CaY₂Pt₂Au [I4mm, no. 107]; GGA-PBEsol; energy of formation -0.99 eV per atom
SrZnPd₄ [Cmmm, no. 65]; GGA-PBEsol; energy of formation -0.52 eV per atom
Rb₂InBiBr₄Cl₂ [P1, no. 1]; GGA-PBEsol; energy of formation -1.32 eV per atom
BaMoSe₄ [I4₁/a, no. 88]; WC (remark: doubtful: it includes the strain energy of another functional's geometry); energy of formation -0.76 eV per atom
ScLiSe₂ [P3̄m1, no. 164]; GGA-PBEsol; energy of formation -1.61 eV per atom
WTiN [C2/m, no. 12]; DFT-LDA (remark: doubtful: it includes the strain energy of another functional's geometry); energy of formation -1.13 eV per atom
VMoSiGe [Pmm2, no. 25]; PET-OMAD-S (machine-learned potential); energy of formation -0.23 eV per atom
α-TiPd; GGA-PBEsol; energy of formation -0.57 eV per atom
Ru₃As₂P₁₀ [P1, no. 1]; GGA-PBEsol; energy of formation -0.46 eV per atom
alpha-zirconium monosilicide; HSE; energy of formation -1.04 eV per atom [observed: formation enthalpy = -37 kcal/mol, or -0.802 eV/atom (FeB type, 298 K)]
Sr₃Bi₂S₄Te₂ [R3̄m, no. 166]; HSE06+D3(BJ); energy of formation -1.55 eV per atom
IrCu₇ [P4/mmm, no. 123]; N12; energy of formation 0.05 eV per atom